Task: estimate the r2SCAN meta-GGA result for CeFe9Si4 (space group I4/mcm).
Answer: silicon 3p occupation number per atom 3.2 and mean energy of the filled silicon 3p states measured from the Fermi level -4.08 eV

Task: estimate the r2SCAN meta-GGA result for Ba2Pd4Ga3Ge (space group P-4m2).
Answer: gallium 4p occupation number per atom 2.2, mean energy of the filled gallium 4p states measured from the Fermi level -2.55 eV, germanium 4s occupation number per atom 1.6, mean energy of the filled germanium 4s states measured from the Fermi level -8.24 eV, germanium 4p occupation number per atom 2.9 and mean energy of the filled germanium 4p states measured from the Fermi level -2.66 eV

Task: estimate the r2SCAN meta-GGA result for Ga4Pt4Sr3 (space group I-43m).
Answer: platinum 5d occupation number per atom 9.1, mean energy of the filled platinum 5d states measured from the Fermi level -3.42 eV, gallium 4s occupation number per atom 1.4, mean energy of the filled gallium 4s states measured from the Fermi level -6.47 eV, gallium 4p occupation number per atom 2.5 and mean energy of the filled gallium 4p states measured from the Fermi level -2.73 eV

Q: What does r²SCAN+U+rVV10 give for C2H18MnN2O12S2 (space group P-1)?
A: The nitrogen 2p occupation number per atom is 3.9, the band center ε_2p − E_VBM of occupied N states is -7.93 eV, the hydrogen 1s occupation number per atom is 0.5, the band center ε_1s − E_VBM of occupied H states is -7.40 eV, the manganese 3d occupation number per atom is 5.2 and the band center ε_3d − E_VBM of occupied Mn states is -1.70 eV.

Q: What does r²SCAN+rVV10 give for BiFO2Zn (space group P21/m)?
A: The oxygen 2p occupation number per atom is 5.1, the band center ε_2p − E_VBM of occupied O states is -2.70 eV, the fluorine 2p occupation number per atom is 5.7 and the band center ε_2p − E_VBM of occupied F states is -3.53 eV.

Task: estimate the r2SCAN meta-GGA result for Rh6In2Sn3B2 (space group P-62m).
Answer: tin 5s occupation number per atom 1.3, mean energy of the filled tin 5s states measured from the Fermi level -7.82 eV, tin 5p occupation number per atom 2.4, mean energy of the filled tin 5p states measured from the Fermi level -3.95 eV, boron 2p occupation number per atom 2.3 and mean energy of the filled boron 2p states measured from the Fermi level -4.57 eV

Task: estimate the r²SCAN+rVV10 result for Cs3InSb2 (space group Ibam).
Answer: cesium 5p occupation number per atom 6.0, band center ε_5p − E_VBM of occupied Cs states -9.69 eV, indium 5s occupation number per atom 1.2, band center ε_5s − E_VBM of occupied In states -5.14 eV, indium 5p occupation number per atom 1.9 and antimony 5s occupation number per atom 1.7

Task: estimate the r²SCAN+U result for Cl6KPuSn (space group P42nm).
Answer: potassium 3p occupation number per atom 6.0, band center ε_3p − E_VBM of occupied K states -12.50 eV, plutonium 6d occupation number per atom 1.7, plutonium 5f occupation number per atom 5.2, band center ε_5f − E_VBM of occupied Pu states -0.59 eV and tin 5s occupation number per atom 1.9

Task: estimate the r2SCAN meta-GGA result for Mg4Pd2Sn3 (space group C2/m).
Answer: palladium 4d occupation number per atom 9.5, mean energy of the filled palladium 4d states measured from the Fermi level -3.71 eV, tin 5s occupation number per atom 1.6, mean energy of the filled tin 5s states measured from the Fermi level -7.66 eV, tin 5p occupation number per atom 3.4 and mean energy of the filled tin 5p states measured from the Fermi level -3.11 eV

Q: What does r2SCAN meta-GGA give for SrPdPtIn (space group R3m)?
A: The palladium 4d occupation number per atom is 9.5, the mean energy of the filled palladium 4d states measured from the Fermi level is -2.79 eV, the platinum 5d occupation number per atom is 9.2, the mean energy of the filled platinum 5d states measured from the Fermi level is -2.89 eV, the indium 5s occupation number per atom is 1.3 and the mean energy of the filled indium 5s states measured from the Fermi level is -6.04 eV.

Task: estimate the r2SCAN meta-GGA result for PdPt8Rh4 (space group C2/m).
Answer: rhodium 4d occupation number per atom 8.2, mean energy of the filled rhodium 4d states measured from the Fermi level -2.73 eV, palladium 4d occupation number per atom 9.2, mean energy of the filled palladium 4d states measured from the Fermi level -3.01 eV, platinum 5d occupation number per atom 8.9 and mean energy of the filled platinum 5d states measured from the Fermi level -3.55 eV

Task: estimate the r2SCAN meta-GGA result for SnSr2Zn2 (space group C2/m).
Answer: zinc 3d occupation number per atom 10, mean energy of the filled zinc 3d states measured from the Fermi level -7.38 eV, tin 5s occupation number per atom 1.7, mean energy of the filled tin 5s states measured from the Fermi level -7.27 eV, tin 5p occupation number per atom 4.2 and mean energy of the filled tin 5p states measured from the Fermi level -1.99 eV

Q: What does r2SCAN meta-GGA give for As2MnRuSr (space group I-4m2)?
A: The manganese 3d occupation number per atom is 5.7, the mean energy of the filled manganese 3d states measured from the Fermi level is -2.99 eV, the ruthenium 4d occupation number per atom is 7.5, the mean energy of the filled ruthenium 4d states measured from the Fermi level is -2.62 eV, the arsenic 4s occupation number per atom is 1.7 and the mean energy of the filled arsenic 4s states measured from the Fermi level is -11.75 eV.

Q: What does r2SCAN meta-GGA give for BaLaPd10 (space group Pmmm)?
A: The palladium 4d occupation number per atom is 9.3 and the mean energy of the filled palladium 4d states measured from the Fermi level is -2.49 eV.

Task: estimate the r²SCAN+rVV10 result for C17H16Br2N2O2Zn (space group P-1).
Answer: nitrogen 2p occupation number per atom 3.7, band center ε_2p − E_VBM of occupied N states -5.15 eV, hydrogen 1s occupation number per atom 0.7, band center ε_1s − E_VBM of occupied H states -6.08 eV, zinc 3d occupation number per atom 10 and band center ε_3d − E_VBM of occupied Zn states -5.13 eV

Q: What does r²SCAN+rVV10 give for Ca3Ac2UAs6 (space group C2/m)?
A: The arsenic 4s occupation number per atom is 1.6, the band center ε_4s − E_VBM of occupied As states is -9.38 eV, the arsenic 4p occupation number per atom is 4.0 and the band center ε_4p − E_VBM of occupied As states is -1.38 eV.